Calculated properties

Crystal; System; Theory; Remark; Activation energy along the proposed path, from the adsorbed reactant [eV]
reaction Mo((CH3)3CN)2(N(CH3)2)2* → Mo((CH3)3CN)2(N(CH3)2)* + N(CH3)2* on Si-terminated tetragonal MoSi2(112) precovered with 19.4 Mo per nm²; 1.65 nm² of surface per periodic cell; optB88-vdW//rev-vdW-DF2; "the same calculation in rev-vdW-DF2 missed its lab check on clean surfaces' barriers; an adsorbed state may be short-lived; no saddle, as the path falls straight to the products; the top lies below the separated reactants or products"; -0.03